Calculations on InGa2As2Sb (Cm) with hybrid DFT (HSE06) yield a ΔEf of -0.30 eV per atom.
With HSEsol+SOC, we obtain for NbMoRuPt (Ama2, #40) an average DOS within approximately ±0.2 eV of the Fermi level of 0.694 states/eV per atom.
With SG4, we obtain for NiAs-type barium oxide (-1.2% uniaxial strain along [1-100]) a lowest zone-center optical phonon frequency (negative if imaginary) of 80.79 cm^-1, a mean high-frequency relative permittivity of 4.694 and a long-wavelength index of refraction (isotropic average) of 2.166. As measured, unstrained BaO (Fm-3m) has an electronic permittivity of 4 (square of refractive index) and a refractive index of 1.98 (at 589.3 nm, 293 K).
Calculations on Al6P2AsSb3 (P3m1, #156) with AM05 yield a hole effective mass (harmonic mean over directions) of 0.267 m₀.
With hybrid DFT (HSE06), we obtain for MgSc4C2S (P-6m2, #187) an average DOS within approximately ±0.2 eV of the Fermi level of 0.343 states/eV per atom.
With DFT (r2SCAN), we obtain for Cs2CoS2F (P-3m1, #164) (+0.75% uniaxial strain along [0001]) an average transverse strain of -0.160 %.
Calculations on strontium orthostannate (Sr2SnO4) (Cmce, #64) with hybrid DFT (HSE06) yield an atomic volume of 14.8 Å³ per atom.
Calculations on SrLa2S2H4 (I4/mmm) with DFT (r2SCAN) yield a ΔEf of -1.43 eV per atom.